Computed values

## BaVMo2O8 (P-3m1)
r2SCAN+U results
bulk-to-shear modulus ratio: 2.62
longitudinal wave velocity: 4.76 km s⁻¹
transverse sound velocity: 2.40 km s⁻¹
mean sound velocity v_m: 2.69 km s⁻¹
Debye temperature θ_D: 312 K
minimum phonon thermal conductivity: 0.81 W/(m K)

## BaZn3(BO3)2F2 (P-3)
r2SCAN results
bulk-to-shear modulus ratio: 1.99
longitudinal wave velocity: 5.55 km s⁻¹
transverse sound velocity: 3.04 km s⁻¹
mean sound velocity v_m: 3.39 km s⁻¹
Debye temperature θ_D: 449 K
minimum phonon thermal conductivity: 1.3 W/(m K)

## La6ScIn5 (P2/m)
r2SCAN results
remark: metallic, and in good metals electrons carry most of the heat
bulk-to-shear modulus ratio: 2.17
longitudinal wave velocity: 3.28 km s⁻¹
transverse sound velocity: 1.75 km s⁻¹
mean sound velocity v_m: 1.96 km s⁻¹
Debye temperature θ_D: 187 K
minimum phonon thermal conductivity: 0.39 W/(m K)

## BaCo2Sn2O7 (C2/m)
r2SCAN+U results
bulk-to-shear modulus ratio: 1.97
longitudinal wave velocity: 6.32 km s⁻¹
transverse sound velocity: 3.48 km s⁻¹
mean sound velocity v_m: 3.88 km s⁻¹
Debye temperature θ_D: 498 K
minimum phonon thermal conductivity: 1.4 W/(m K)

## Ba2Cu2AlF12 (P-1)
r2SCAN results
bulk-to-shear modulus ratio: 2.17
longitudinal wave velocity: 4.63 km s⁻¹
transverse sound velocity: 2.48 km s⁻¹
mean sound velocity v_m: 2.77 km s⁻¹
Debye temperature θ_D: 351 K
minimum phonon thermal conductivity: 0.97 W/(m K)

## TiNb5Mn6 (Immm)
r2SCAN results
remark: metallic, and in good metals electrons carry most of the heat
bulk-to-shear modulus ratio: 2.16
longitudinal wave velocity: 6.63 km s⁻¹
transverse sound velocity: 3.55 km s⁻¹
mean sound velocity v_m: 3.96 km s⁻¹
Debye temperature θ_D: 489 K
minimum phonon thermal conductivity: 1.3 W/(m K)

## Zr6Zn23As (Fm-3m)
r2SCAN results
remark: metallic, and in good metals electrons carry most of the heat
bulk-to-shear modulus ratio: 2.02
longitudinal wave velocity: 5.00 km s⁻¹
transverse sound velocity: 2.73 km s⁻¹
mean sound velocity v_m: 3.05 km s⁻¹
Debye temperature θ_D: 364 K
minimum phonon thermal conductivity: 0.94 W/(m K)

## InGeF5 (C2/m)
r2SCAN+rVV10 results
bulk-to-shear modulus ratio: 1.72
longitudinal wave velocity: 3.73 km s⁻¹
transverse sound velocity: 2.14 km s⁻¹
mean sound velocity v_m: 2.37 km s⁻¹
Debye temperature θ_D: 286 K
minimum phonon thermal conductivity: 0.73 W/(m K)

## Cu3CdTi4O12 (Im-3)
r2SCAN results
bulk-to-shear modulus ratio: 2.08
longitudinal wave velocity: 8.20 km s⁻¹
transverse sound velocity: 4.44 km s⁻¹
mean sound velocity v_m: 4.95 km s⁻¹
Debye temperature θ_D: 683 K
minimum phonon thermal conductivity: 2.0 W/(m K)

## C20H14N6PdS4 (P-1)
r2SCAN+rVV10 results
bulk-to-shear modulus ratio: 2.83
longitudinal wave velocity: 3.37 km s⁻¹
transverse sound velocity: 1.65 km s⁻¹
mean sound velocity v_m: 1.85 km s⁻¹
Debye temperature θ_D: 245 K
minimum phonon thermal conductivity: 0.73 W/(m K)

## CaCr3(BO3)4 (R32)
r2SCAN+U results
remark: metallic, and in good metals electrons carry most of the heat
bulk-to-shear modulus ratio: 2.27
longitudinal wave velocity: 8.80 km s⁻¹
transverse sound velocity: 4.64 km s⁻¹
mean sound velocity v_m: 5.19 km s⁻¹
Debye temperature θ_D: 726 K
minimum phonon thermal conductivity: 2.2 W/(m K)

## ZnIn2Ga3 (Cm)
r2SCAN results
remark: metallic, and in good metals electrons carry most of the heat
bulk-to-shear modulus ratio: 3.71
longitudinal wave velocity: 3.25 km s⁻¹
transverse sound velocity: 1.45 km s⁻¹
mean sound velocity v_m: 1.63 km s⁻¹
Debye temperature θ_D: 178 K
minimum phonon thermal conductivity: 0.46 W/(m K)

## Ca3B2S6 (C2/c)
r2SCAN results
bulk-to-shear modulus ratio: 2.03
longitudinal wave velocity: 5.52 km s⁻¹
transverse sound velocity: 3.01 km s⁻¹
mean sound velocity v_m: 3.36 km s⁻¹
Debye temperature θ_D: 364 K
minimum phonon thermal conductivity: 0.85 W/(m K)

## La4Al2O9 (P21/c)
r2SCAN results
bulk-to-shear modulus ratio: 2.12
longitudinal wave velocity: 6.05 km s⁻¹
transverse sound velocity: 3.25 km s⁻¹
mean sound velocity v_m: 3.63 km s⁻¹
Debye temperature θ_D: 431 K
minimum phonon thermal conductivity: 1.1 W/(m K)

## Y2MgPt2 (P4/mbm)
r2SCAN results
remark: metallic, and in good metals electrons carry most of the heat
bulk-to-shear modulus ratio: 3.13
longitudinal wave velocity: 3.93 km s⁻¹
transverse sound velocity: 1.86 km s⁻¹
mean sound velocity v_m: 2.10 km s⁻¹
Debye temperature θ_D: 223 K
minimum phonon thermal conductivity: 0.54 W/(m K)

## InGaCrF6 (C2)
r2SCAN+U results
bulk-to-shear modulus ratio: 2.88
longitudinal wave velocity: 3.51 km s⁻¹
transverse sound velocity: 1.71 km s⁻¹
mean sound velocity v_m: 1.92 km s⁻¹
Debye temperature θ_D: 224 K
minimum phonon thermal conductivity: 0.59 W/(m K)

## Sr2Au2Al3 (C2/m)
r2SCAN results
remark: metallic, and in good metals electrons carry most of the heat
bulk-to-shear modulus ratio: 1.92
longitudinal wave velocity: 4.01 km s⁻¹
transverse sound velocity: 2.23 km s⁻¹
mean sound velocity v_m: 2.48 km s⁻¹
Debye temperature θ_D: 258 K
minimum phonon thermal conductivity: 0.58 W/(m K)

## Mg4RhPtIn2 (P-6m2)
r2SCAN results
remark: metallic, and in good metals electrons carry most of the heat
bulk-to-shear modulus ratio: 3.03
longitudinal wave velocity: 4.31 km s⁻¹
transverse sound velocity: 2.06 km s⁻¹
mean sound velocity v_m: 2.32 km s⁻¹
Debye temperature θ_D: 257 K
minimum phonon thermal conductivity: 0.65 W/(m K)

## CuMgPt2O6 (Cmmm)
r2SCAN results
bulk-to-shear modulus ratio: 3.29
longitudinal wave velocity: 5.73 km s⁻¹
transverse sound velocity: 2.66 km s⁻¹
mean sound velocity v_m: 3.00 km s⁻¹
Debye temperature θ_D: 404 K
minimum phonon thermal conductivity: 1.3 W/(m K)

## ZrTi2Sb (Cmcm)
r2SCAN results
remark: metallic, and in good metals electrons carry most of the heat
bulk-to-shear modulus ratio: 2.78
longitudinal wave velocity: 5.19 km s⁻¹
transverse sound velocity: 2.56 km s⁻¹
mean sound velocity v_m: 2.87 km s⁻¹
Debye temperature θ_D: 315 K
minimum phonon thermal conductivity: 0.78 W/(m K)

## CuIrTe4 (C2/m)
r2SCAN+rVV10 results
remark: metallic, and in good metals electrons carry most of the heat
bulk-to-shear modulus ratio: 1.79
longitudinal wave velocity: 3.32 km s⁻¹
transverse sound velocity: 1.88 km s⁻¹
mean sound velocity v_m: 2.09 km s⁻¹
Debye temperature θ_D: 215 K
minimum phonon thermal conductivity: 0.47 W/(m K)

## FeScTeO6 (P42nm)
r2SCAN+U results
bulk-to-shear modulus ratio: 2.02
longitudinal wave velocity: 7.82 km s⁻¹
transverse sound velocity: 4.27 km s⁻¹
mean sound velocity v_m: 4.76 km s⁻¹
Debye temperature θ_D: 631 K
minimum phonon thermal conductivity: 1.8 W/(m K)

## LaMgNiAl (Amm2)
r2SCAN results
remark: metallic, and in good metals electrons carry most of the heat
bulk-to-shear modulus ratio: 1.76
longitudinal wave velocity: 4.78 km s⁻¹
transverse sound velocity: 2.72 km s⁻¹
mean sound velocity v_m: 3.02 km s⁻¹
Debye temperature θ_D: 329 K
minimum phonon thermal conductivity: 0.76 W/(m K)

## YScNi2Si4 (Amm2)
r2SCAN results
remark: metallic, and in good metals electrons carry most of the heat
bulk-to-shear modulus ratio: 2.06
longitudinal wave velocity: 6.76 km s⁻¹
transverse sound velocity: 3.67 km s⁻¹
mean sound velocity v_m: 4.10 km s⁻¹
Debye temperature θ_D: 490 K
minimum phonon thermal conductivity: 1.3 W/(m K)

## TiPd6Sb (P4/mmm)
r2SCAN results
remark: metallic, and in good metals electrons carry most of the heat
bulk-to-shear modulus ratio: 2.72
longitudinal wave velocity: 4.94 km s⁻¹
transverse sound velocity: 2.45 km s⁻¹
mean sound velocity v_m: 2.75 km s⁻¹
Debye temperature θ_D: 329 K
minimum phonon thermal conductivity: 0.88 W/(m K)

## MgHfNiRh (F-43m)
r2SCAN results
remark: metallic, and in good metals electrons carry most of the heat
bulk-to-shear modulus ratio: 4.90
longitudinal wave velocity: 4.44 km s⁻¹
transverse sound velocity: 1.78 km s⁻¹
mean sound velocity v_m: 2.01 km s⁻¹
Debye temperature θ_D: 241 K
minimum phonon thermal conductivity: 0.72 W/(m K)

## InAlTe3 (Cc)
r2SCAN+rVV10 results
bulk-to-shear modulus ratio: 1.68
longitudinal wave velocity: 3.03 km s⁻¹
transverse sound velocity: 1.75 km s⁻¹
mean sound velocity v_m: 1.94 km s⁻¹
Debye temperature θ_D: 178 K
minimum phonon thermal conductivity: 0.35 W/(m K)

## Zr2Mn3Ga (R-3m)
r2SCAN results
remark: metallic, and in good metals electrons carry most of the heat
bulk-to-shear modulus ratio: 1.21
longitudinal wave velocity: 5.31 km s⁻¹
transverse sound velocity: 3.33 km s⁻¹
mean sound velocity v_m: 3.67 km s⁻¹
Debye temperature θ_D: 426 K
minimum phonon thermal conductivity: 1.0 W/(m K)

## Sc3Ni7P4 (C2/m)
r2SCAN results
remark: metallic, and in good metals electrons carry most of the heat
bulk-to-shear modulus ratio: 1.80
longitudinal wave velocity: 6.96 km s⁻¹
transverse sound velocity: 3.93 km s⁻¹
mean sound velocity v_m: 4.37 km s⁻¹
Debye temperature θ_D: 559 K
minimum phonon thermal conductivity: 1.5 W/(m K)

## Sc4AuGa12 (Im-3m)
r2SCAN results
remark: metallic, and in good metals electrons carry most of the heat
bulk-to-shear modulus ratio: 2.02
longitudinal wave velocity: 4.68 km s⁻¹
transverse sound velocity: 2.56 km s⁻¹
mean sound velocity v_m: 2.85 km s⁻¹
Debye temperature θ_D: 328 K
minimum phonon thermal conductivity: 0.81 W/(m K)

## PbUCl6 (P-31c)
r2SCAN+U results
bulk-to-shear modulus ratio: 2.05
longitudinal wave velocity: 2.46 km s⁻¹
transverse sound velocity: 1.34 km s⁻¹
mean sound velocity v_m: 1.49 km s⁻¹
Debye temperature θ_D: 141 K
minimum phonon thermal conductivity: 0.29 W/(m K)

## CaLaFe2O6 (Pmn21)
r2SCAN+U results
bulk-to-shear modulus ratio: 2.25
longitudinal wave velocity: 7.08 km s⁻¹
transverse sound velocity: 3.74 km s⁻¹
mean sound velocity v_m: 4.18 km s⁻¹
Debye temperature θ_D: 552 K
minimum phonon thermal conductivity: 1.6 W/(m K)